Within r²SCAN+rVV10, a Ga atom (in CH3Ga; bonded to C, and to 4 O of the surface) of the adsorbed product of the step O-H* + O-GaMe2* → (O)2GaMe* + CH4 (earlier: GaMe3 binds at O-H and loses Me as CH4) on hydroxylated rutile SnO2(110), 4.7 OH_t and 4.7 OH_b per nm² (surface concentration Γ = 0.78 nm⁻²) (remark: the product may have lower forms) is found to have a bond distance R(Ga–C) of 1.94 angstrom, a distance from Ga to the nearest surface O atom of 2.04 angstrom, a longest Ga–O bond length to the surface of 2.15 angstrom and a height relative to the topmost heavy atom of the surface before adsorption of 0.3 angstrom.